With r2SCAN+rVV10, we obtain for a surface Zr atom (bonded to 6 O, and to S of the adsorbate; 1.7 Å below the adsorbate-free surface's top heavy atom; one of 2 alike) beside the adsorbed product of the step OH* + EtSH → SEt* + H2O on hydroxylated monoclinic ZrO2(-111), with 4.5 bridging OH per nm² (coverage 0.75 per nm²) (remark: the product may have lower forms) a smallest bonded Zr–O distance of 2.08 Å, a maximum bond distance r_max(Zr–O) of 2.26 Å and a distance from surface Zr to the bonded S atom of the adsorbate of 2.67 Å.